Computed values

NaCl-type NdSb (100) on a monoclinic InNbO<sub>4</sub> (010) substrate was studied in r2SCAN+rVV10 (remark: this method failed a lab check: work of separation), where its work of separation equals 1.02 J/m².

Within r2SCAN+rVV10, monoclinic Pt<sub>6</sub>Si<sub>5</sub> (001) on a hexagonal LiPd (0001) substrate is found to have a work of separation of 3.47 J/m², a shortest distance across of 2.30 Å and a contact potential of -0.232 eV.

trigonal Nd<sub>2</sub>O<sub>2</sub>Se (01-11) on an orthorhombic AlInN<sub>2</sub> (100) [wurtzite (11-20)] substrate was studied in r2SCAN+rVV10, where its work of separation equals 1.64 J/m², its shortest distance across equals 1.81 Å and its interface dipole equals -1.16 eV.

Within r2SCAN+rVV10, pyrochlore Gd<sub>2</sub>Ti<sub>2</sub>O<sub>7</sub> (110) on a tetragonal CuGaS<sub>2</sub> (110) substrate is found to have a work of separation of 0.779 J/m², a shortest distance across of 1.87 Å and an interface dipole of -1.35 eV.

Within r2SCAN+rVV10, rhombohedral CrCl<sub>3</sub> (0001) on a trigonal BaZnO<sub>2</sub> (0001) substrate is found to have a work of separation of 0.359 J/m², a shortest distance across of 2.75 Å and an interface dipole of 0.371 eV.

cubic TiN (100) on a tetragonal AlInP<sub>2</sub> (100) [zincblende (110)] substrate was studied in r2SCAN+rVV10 (remark: this method failed a lab check: work of separation), where its work of separation equals 0.850 J/m².

I-43d Y2C3(110) on R-3m PtCoO2(0001), fit 2 was studied in r2SCAN+rVV10, where its work of separation equals 4.92 J/m², its shortest distance across equals 2.12 Å and its contact potential equals -4.95 eV.

Within r2SCAN+rVV10, orthorhombic NiGe (011) on a cubic LaS (100) substrate is found to have a work of separation of 1.67 J/m², a shortest distance across of 2.84 Å and a contact potential of 2.82 eV.

orthorhombic Ag<sub>3</sub>PS<sub>4</sub> (100) on a tetragonal Ca<sub>4</sub>Sb<sub>2</sub>O (001) substrate was studied in r2SCAN+rVV10, where its work of separation equals 0.790 J/m², its shortest distance across equals 2.65 Å and its interface dipole equals -0.220 eV.

Within r2SCAN+rVV10, α-W (110) on an orthorhombic SrBi<sub>2</sub>Ta<sub>2</sub>O<sub>9</sub> (100) substrate (remark: this method failed a lab check: work of separation) is found to have a work of separation of 3.19 J/m².

tetragonal Ni<sub>3</sub>P (100) on a trigonal Co<sub>2</sub>AlSi<sub>2</sub> (11-20) substrate was studied in r2SCAN+rVV10, where its work of separation equals 3.37 J/m², its shortest distance across equals 2.18 Å and its contact potential equals -0.208 eV.

hexagonal Mg (10-11) on a tetragonal InGaP<sub>2</sub> (100) [zincblende (110)] substrate was studied in r2SCAN+rVV10 (remark: this method failed a lab check: work of separation), where its work of separation equals 1.36 J/m².

Within r2SCAN+rVV10, cubic ZnSe (110) on a cubic ZnAl<sub>2</sub>O<sub>4</sub> (110) substrate is found to have a work of separation of 1.02 J/m², a shortest distance across of 1.96 Å and an interface dipole of 0.261 eV.

B2 NdZn (100) on a cubic TiN (100) substrate was studied in r2SCAN+rVV10, where its work of separation equals 1.60 J/m², its shortest distance across equals 2.52 Å and its contact potential equals 0.0823 eV.

Within r2SCAN+rVV10, cubic SrO (100) on a cubic ScNiBi (110) substrate is found to have a work of separation of 0.861 J/m², a shortest distance across of 2.01 Å and an interface dipole of -2.48 eV.

chalcopyrite AgGaTe<sub>2</sub> (110) on a rhombohedral double perovskite Ba<sub>2</sub>BiSbO<sub>6</sub> (10-14) substrate, coincidence cell 2 was studied in r2SCAN+rVV10, where its work of separation equals 0.583 J/m², its shortest distance across equals 1.81 Å and its interface dipole equals -0.000139 eV.

orthorhombic Ca<sub>3</sub>VN<sub>3</sub> (010) on a trigonal Sm<sub>2</sub>O<sub>2</sub>S (0001) substrate was studied in r2SCAN+rVV10, where its work of separation equals 1.23 J/m², its shortest distance across equals 2.18 Å and its interface dipole equals -1.15 eV.

Within r2SCAN+rVV10, tetragonal ZnSiAs<sub>2</sub> (100) on a tetragonal SnO (001) substrate is found to have a work of separation of 0.316 J/m², a shortest distance across of 2.61 Å and an interface dipole of 0.499 eV.

Within r2SCAN+rVV10, hexagonal SrPd<sub>5</sub> (0001) on a cubic AlP (110) substrate (remark: this method failed a lab check: work of separation) is found to have a work of separation of 2.51 J/m².

Within r2SCAN+rVV10, face-centered cubic Au (100) on a cubic YPd<sub>3</sub> (100) substrate, coincidence cell 2 is found to have a work of separation of 3.51 J/m², a shortest distance across of 2.92 Å and a contact potential of 1.50 eV.

P63/mmc Ti3Al(0001) on P63/mmc Ti2AlC(0001) was studied in r2SCAN+rVV10, where its work of separation equals 4.46 J/m², its shortest distance across equals 2.69 Å and its contact potential equals -0.363 eV.

Within r2SCAN+rVV10, the Sr-terminated SrHfO<sub>3</sub> (101) (orthorhombic perovskite structure)/Zn (0001) interface (remark: this method failed a lab check: a work of adhesion's change between two substrates) is found to have a work of separation of 0.940 J/m², a work of adhesion (at most twice the metal's surface energy) of 0.939 J/m² and a contact angle of 51.2 degrees.

P63/mmc Cr2AlC(0001) on P-3m1 Ag2F(10-10) was studied in r2SCAN+rVV10, where its work of separation equals 2.97 J/m², its shortest distance across equals 1.71 Å and its contact potential equals -0.462 eV.

Within r2SCAN+rVV10, cubic ScPt (110) on a cubic SiGe (110) substrate (remark: this method failed a lab check: work of separation) is found to have a work of separation of 2.69 J/m².

Pm-3n Nb3Te(111) on R-3m NiBr2(0001) was studied in r2SCAN+rVV10 (remark: this method failed a lab check: work of separation), where its work of separation equals 1.10 J/m².

cubic ZnTe (110) on a hexagonal Na<sub>3</sub>As (0001) substrate was studied in r2SCAN+rVV10, where its work of separation equals 0.414 J/m², its shortest distance across equals 2.34 Å and its interface dipole equals 1.49 eV.

Within r2SCAN+rVV10, cubic YSe (100) on an orthorhombic PtSi (011) substrate is found to have a work of separation of 1.90 J/m², a shortest distance across of 2.72 Å and a contact potential of -2.29 eV.

P-3m1 Mg3Nb6O11(11-20) on P21/m HfSe3(001) was studied in r2SCAN+rVV10, where its work of separation equals 1.16 J/m², its shortest distance across equals 2.41 Å and its interface dipole equals -1.74 eV.

cubic ZrIr<sub>3</sub> (110) on a face-centered cubic Au (110) substrate, coincidence cell 4 was studied in r2SCAN+rVV10, where its work of separation equals 4.10 J/m², its shortest distance across equals 2.78 Å and its contact potential equals -1.05 eV.

Within r2SCAN+rVV10, Fm-3m TaC(100) on Pnma PdGe(101) is found to have a work of separation of 1.92 J/m², a shortest distance across of 2.20 Å and a contact potential of -1.01 eV.

rhombohedral PtTe (0001) on a trigonal CaZn<sub>2</sub>As<sub>2</sub> (0001) substrate was studied in r2SCAN+rVV10 (remark: this method failed a lab check: work of separation), where its work of separation equals 0.835 J/m².

Pm-3m Ca3SnO(110) on Fd-3m Ge(110) was studied in r2SCAN+rVV10, where its work of separation equals 1.59 J/m², its shortest distance across equals 2.86 Å and its interface dipole equals -2.18 eV.